{"formula": "methylated amorphous SiO2 as a model for SiOCH, with 2.8 Si–CH3 nm⁻² and 1.4 OH nm⁻²", "case": "reaction [C4H9O3P]H* + MoCl5 → [C4H9O3P]MoCl4* + HCl at a full inhibitor layer of butylphosphonic acid (bound by BuPO3H2 + OH* → PC4H10O3* + H2O; 0.7 per nm²), A = 1.45 nm², P = 10 Pa", "xc": "transition-state theory on rev-vdW-DF2//r2SCAN+rVV10", "remark": "not checked against measurements; a chelated product may be lower; one patch of a glass that a learned potential made; the slab may have a lower form; with estimated vibrations", "log10(k_−1/s⁻¹) for the reverse step at 400 °C": 11.1, "kB T² d ln k_des/dT for the gaseous product at 400 °C [eV]": 0.39, "lg(k_des/s⁻¹) for gaseous product desorption, T = 400 °C": 10.8}
{"formula": "amorphous InGaZnO4", "case": "O atom (bonded to 3 In and 1 Ga; 3.58 Å from the defect) at an O vacancy (charge 0; the missing O was bonded to 1 In and 3 Zn; nearest metals Zn at 1.6 Å, In at 1.7 Å, Zn at 1.8 Å, Zn at 2.8 Å and Zn at 3.3 Å)", "xc": "LAK on r2SCAN geometries", "remark": "such values missed their lab check; a learned potential made the glass; includes a lasting rearrangement of the glass", "C_Q(¹⁷O) [MHz]": -0.96}